DFT results

- monoclinic HfPt4S4Se6 [Cm], sheet, 2 ML: HISS+SOC computed bandgap energy 1.40 eV